Simulation summary

Na2HgF4 (C2/m), (001) surface, 15.3 Å film by vdW-DF3-opt2 => conduction band minimum below the vacuum level 4.30 eV
ordered In₀.₂₅Al₀.₇₅P₀.₇₅Sb₀.₂₅(112̄0) surface (R3m, no. 160), t_film = 10.1 Å by PBEsol => conduction band minimum below the vacuum level 4.55 eV